HSE run on zinc-blende SiC, C–vacancy complex (C(Si)–Va(Si)), 3C polytype, charge -1, spin 3/2, about Cs symmetry, nucleus: C with 3 Si at 1.83 Å, 3.38 Å from the atom with the most spin, mean of 2 alike finished: A_iso(¹³C) = 47.5 MHz, dipolar part of the ¹³C hyperfine interaction, (A∥ − A_iso)/2 = 16.5 MHz, atomic spin population (Voronoi partitioning) = 0.571 electrons, atomic s spin population ρ_s (PAW sphere) = 0.029 electrons, p-projected spin magnetization within the atom's PAW sphere = 0.286 electrons
DD-PBE0 on HSE06 geometries run on C (space group Fd-3m), Hf on C's site, charge -1, spin 1/2, about D2d symmetry, nucleus: C with 4 C at 1.54 to 1.57 Å, 2.96 Å from the atom with the most spin, mean of 8 alike finished: A_iso(¹³C) = 9.50 MHz, dipolar part of the ¹³C hyperfine interaction, (A∥ − A_iso)/2 = 0.33 MHz, atomic spin population (Voronoi partitioning) = 0.010 electrons